First-principles data

At the PET-OMAD-S (machine-learned potential) level, Cs5K3S2Se2 (Cm) shows a bulk modulus K of 16 GPa. According to DFT-r2SCAN, rock salt ScS (Fm-3m, #225) has a bulk modulus K of 107 GPa. According to DFT (LDA), PoGa2Te4 (I4/m) has a bulk modulus K of 25 GPa. According to SevenNet-0 (machine-learned potential), Sc3O (R-3c, #167) has a bulk modulus K of 110 GPa.